Calculated properties

r²SCAN+rVV10 run on Rb2CePaSe4 in P2/m, #10 finished: formation energy per atom = -1.77 eV/atom
DFT (r2SCAN) run on Ta4BP in P4/mcc, #124 finished: mean net atomic charge of Ta from Bader analysis = 0.75 e, mean net atomic charge of B from Bader analysis = -1.53 e, mean net atomic charge of P from Bader analysis = -1.47 e
r²SCAN+rVV10 run on LiTlPbCl4 in P2_1/m, #11 finished: formation energy per atom = -1.54 eV/atom
r²SCAN+U run on MgCr3Am4O12 in P-1, #2 finished: Cr 3d contribution to N(EF) in states per eV per Cr atom = 0.15, Am 6d contribution to N(EF) in states per eV per Am atom = 0.029, Am 5f contribution to N(EF) in states per eV per Am atom = 1.04, O 2p contribution to N(EF) in states per eV per O atom = 0.099
r²SCAN+rVV10 run on Rb3CaSn2Cl9 in P-3m1 finished: conduction-band effective mass = 0.70 m_0
hybrid DFT (HSE06) run on TlNi3O6 in C2/m, #12 finished: computed band-gap energy = 1.72 eV
DFT (r2SCAN) run on Cs4PtTe in P4/mmm finished: average volume of cesium atoms by Bader partitioning = 41.9 Å³, average volume of platinum atoms by Bader partitioning = 51.1 Å³, average volume of tellurium atoms by Bader partitioning = 64.7 Å³
hybrid DFT (HSE06) run on AgPdF4 in C2/m finished: largest magnitude of the magnetisation integrated over one Pd-centred atomic sphere = 0.65 μB